Simulation summary

We ran DFT (PBE) on Al1 Ga1 Sb2 (11-20) (R3m) (slab thickness = 4.3 Å) (remark: doubtful: it includes the strain energy of another functional's geometry) and found that its surface energy is 0.40 J/m².
We ran DFT (r2SCAN) on O8 Si1 Sn3 (C2) and found that its volume is 12.8 Å³ per atom.
When an As_{Se} center in Mo1 Se2 Te2 Ti1 (P-6m2) (-0.8% biaxial strain in the (0001) plane (indexed on the ordered cell), 1 in 8) is calculated with PET-MAD-S 1.6 (machine-learned potential) (remark: doubtful: it includes the strain energy of another functional's geometry), the substitution energy is 1.03 eV.
We ran DFT (PBE) on Al2 In1 N4 Y1 (11-20) (P3m1) (slab thickness = 5.1 Å) and found that its ionization potential is 4.16 eV.
We ran PBE+D3(BJ) on In2 S1 Se1 (R3m) and found that its calculated smallest direct gap is 0.568 eV.
Experimentally, In2O3 (cubic, Ia-3) has a formation enthalpy of -925.79 kJ/mol (298.15 K). When In2O3 (indium sesquioxide) (C2/m) is calculated with DFT (PBEsol), the formation energy is -1.60 eV per atom.
When a two-dimensional crystal of Ga1 Ta1 Te4 (P2/m) (1 layer thick) is calculated with PET-OMat-S (machine-learned potential) (remark: doubtful: it includes the strain energy of another functional's geometry), the formation energy is -0.20 eV per atom.
We ran MACE-MPA-0 (machine-learned potential) on the (001) surface of perovskite BaZrS3 (Pnma) (14.1 Å film) and found that its surface energy is 0.45 J/m².
When Cu1 Sn1 Zn1 (110) (Fmmm) (slab thickness = 4.5 Å) is calculated with DFT (PBEsol) (remark: doubtful: it includes the strain energy of another functional's geometry), the surface energy is 1.01 J/m².
We ran rVV10 on a sheet of GeSb2Te4 (R3m) (2 layers) and found that its cleavage energy is 0.52 J/m².
We ran DFT-LDA on Ti substituting for Hf (3-fold site) in Hf8C5 (R-3m) (1 in 16) and found that its density of states within about 0.4 eV of the Fermi level is 0.417 states/eV per atom.
We ran hybrid DFT (HSE06) on SrAl2S4 (strontium thioaluminate) (Cccm) and found that its calculated band gap is 4.98 eV.
When a neutral V_{Si} center (next to 1 Ge and 3 Si) in Ge1 Si1 (Ama2) (supercell of 32 atoms, under germanium-rich conditions) is calculated with DFT-LDA (remark: doubtful: a label or description may not fit the structure that was computed), the formation energy is 2.47 eV.
We ran HSE06+D3(BJ) on Ge3 N8 Si3 (P-6) and found that its calculated widest gap near the Fermi level is 4.837 eV and its calculated gap between filled and empty levels is 4.837 eV.
When Pb1 S1 Se1 Ta1 (P31m) is calculated with MS2 (remark: doubtful), the density of states within about 0.4 eV of the Fermi level is 0.306 states/eV per atom.
When Ni1 Si2 Ti1 (100) (Pmn21) (slab thickness = 5.7 Å) is calculated with r2SCAN+rVV10 (remark: doubtful: it includes the strain energy of another functional's geometry), the surface energy is 1.75 J/m².